compound & symmetry & functional & result \\
\hline
Y3Mg2Cu3 & P63/mcm & r²SCAN & ρ × λ (worst axis) 25.7 ×10⁻¹⁶ Ω m²; transport spin polarisation 2 % \\
FeMo$_{2}$V$_{3}$ & P4/mmm, no. 123 & r²SCAN & ρ × λ (worst axis) 31.3 ×10⁻¹⁶ Ω m² \\
Ir$_{3}$NpK$_{2}$O$_{12}$ & R-3m, no. 166 & r²SCAN & ρ × λ (worst axis) 297 ×10⁻¹⁶ Ω m²; transport spin polarisation -16 % \\
Ni$_{2}$CoHf$_{3}$ & P4/mmm, no. 123 & r²SCAN & ρ × λ (worst axis) 15.9 ×10⁻¹⁶ Ω m²; transport spin polarisation 31 % \\
Zn$_{3}$La$_{7}$ & C2/m, no. 12 & r²SCAN & ρ × λ (worst axis) 34.6 ×10⁻¹⁶ Ω m² \\
Al$_{3}$PdCa & P2$_{1}$/m, no. 11 & r²SCAN & ρ × λ (worst axis) 22.2 ×10⁻¹⁶ Ω m² \\
BaZn2AlSn & I4mm & r²SCAN & ρ × λ (worst axis) 20.1 ×10⁻¹⁶ Ω m² \\
Sn$_{3}$InLa$_{12}$ & P4/mmm, no. 123 & r²SCAN & ρ × λ (worst axis) 17.9 ×10⁻¹⁶ Ω m²; transport spin polarisation 2 % \\
PtZn2 & Pnma & r²SCAN & ρ × λ (worst axis) 24.4 ×10⁻¹⁶ Ω m² \\
AmAl$_{3}$YbO$_{7}$ & Cmm2, no. 35 & r²SCAN & ρ × λ (worst axis) 579 ×10⁻¹⁶ Ω m²; transport spin polarisation 100 % \\
Pt$_{2}$CaGe$_{2}$ & P4/nmm, no. 129 & r²SCAN & ρ × λ (worst axis) 94.5 ×10⁻¹⁶ Ω m² \\
PtY$_{2}$Ge$_{2}$ & P4/mbm, no. 127 & r²SCAN & ρ × λ (worst axis) 36.8 ×10⁻¹⁶ Ω m² \\
Ba$_{2}$Pd$_{4}$Ge$_{3}$Bi & P-4m2, no. 115 & r²SCAN & ρ × λ (worst axis) 44.3 ×10⁻¹⁶ Ω m² \\
Y2AuGa3 & Fmmm & r²SCAN & ρ × λ (worst axis) 29.3 ×10⁻¹⁶ Ω m² \\
Pt$_{6}$Ni$_{5}$V & Cmmm, no. 65 & r²SCAN & ρ × λ (worst axis) 11.9 ×10⁻¹⁶ Ω m²; transport spin polarisation 19 % \\
ordered MnCoGe$_{0.5}$Si$_{0.5}$ & Pmc2$_{1}$, no. 26 & r²SCAN & ρ × λ (worst axis) 45.4 ×10⁻¹⁶ Ω m²; transport spin polarisation 98 % \\
Cu$_{2}$Te$_{3}$ & C2/m, no. 12 & r²SCAN+rVV10 & ρ × λ (worst axis) 27.5 ×10⁻¹⁶ Ω m² \\
Sr3Au3Sn2 & Cmcm & r²SCAN & ρ × λ (worst axis) 42.8 ×10⁻¹⁶ Ω m² \\
BiY$_{6}$As$_{3}$P$_{2}$ & C2/m, no. 12 & r²SCAN+rVV10 & ρ × λ (worst axis) 99.2 ×10⁻¹⁶ Ω m² \\
Sc5Rh6Cu & Immm & r²SCAN & ρ × λ (worst axis) 19.7 ×10⁻¹⁶ Ω m² \\
Pt$_{6}$Sr$_{2}$GeP & Pmmn, no. 59 & r²SCAN & ρ × λ (worst axis) 28.2 ×10⁻¹⁶ Ω m² \\
AlB2-type TiB$_{2}$ & - & r²SCAN & ρ × λ (worst axis) 26.2 ×10⁻¹⁶ Ω m² \\
Sc3ZrBi2 & P-4m2 & r²SCAN & ρ × λ (worst axis) 126 ×10⁻¹⁶ Ω m² \\
PdNdSb & P6$_{3}$/mmc, no. 194 & r²SCAN & ρ × λ (worst axis) 91.5 ×10⁻¹⁶ Ω m² \\
La3NiPd & P21/m & r²SCAN & ρ × λ (worst axis) 34.7 ×10⁻¹⁶ Ω m² \\
Pt$_{6}$Ni$_{5}$Nb & Cmmm, no. 65 & r²SCAN & ρ × λ (worst axis) 12.9 ×10⁻¹⁶ Ω m²; transport spin polarisation 22 % \\
Mg2Ir2B & Immm & r²SCAN & ρ × λ (worst axis) 21.6 ×10⁻¹⁶ Ω m² \\
Sr5In9 & R-3m & r²SCAN & ρ × λ (worst axis) 76.3 ×10⁻¹⁶ Ω m² \\
ordered ScMg$_{0.5}$Zn$_{0.5}$ & P4/mmm, no. 123 & r²SCAN & ρ × λ (worst axis) 16.8 ×10⁻¹⁶ Ω m² \\
Ga$_{6}$Pd$_{5}$Ca$_{3}$ & Pmmn, no. 59 & r²SCAN & ρ × λ (worst axis) 29.6 ×10⁻¹⁶ Ω m² \\
Ag$_{2}$CuLa$_{2}$ & Amm2, no. 38 & r²SCAN & ρ × λ (worst axis) 17.5 ×10⁻¹⁶ Ω m² \\
Cu$_{2}$Pd$_{6}$Sb & C2/m, no. 12 & r²SCAN & ρ × λ (worst axis) 14.3 ×10⁻¹⁶ Ω m² \\